Compound & Space group & Case & Method & E$_{form}$ [eV/atom] \\
\hline
cubic Cs$_{6}$Na$_{2}$Te & Fm$\bar{3}$m, #225 & - & GGA-PBE & -0.29 \\
monoclinic K$_{2}$HfSe$_{3}$ & C2/c, #15 & - & GGA-PBE & -1.35 \\
orthorhombic K$_{4}$Nb$_{3}$O$_{8}$F$_{2}$ & Cmmm, #65 & spin polarization neglected & r²SCAN & -2.83 \\
monoclinic Si$_{3}$O$_{5}$(OH)$_{2}$ & C2/c, #15 & - & r2SCAN+rVV10 & -2.54 \\
orthorhombic MgNi$_{2}$Cl$_{6}$ & Fdd2, #43 & - & GGA-PBE & -1.01 \\
orthorhombic Dy$_{3}$GaO$_{6}$ & Cmc2$_{1}$, #36 & - & GGA-PBE & -3.15 \\
orthorhombic BiCuSCl$_{2}$ & Cmcm, #63 & - & r2SCAN+D4 & -0.77 \\
tetragonal CaLu$_{2}$UN$_{4}$ & I4/mmm, #139 & - & r²SCAN & -1.77 \\
monoclinic VCoNi$_{5}$ & Cm, #8 & - & r²SCAN & -0.09 \\
rhombohedral ScRhF$_{6}$ & R$\bar{3}$, #148 & - & r²SCAN & -3.01 \\
monoclinic Si$_{2}$O(BO$_{3}$)$_{2}$ & Cm, #8 & - & r²SCAN & -2.77 \\
KCuThSe3 & Cmcm & - & r²SCAN & -1.55 \\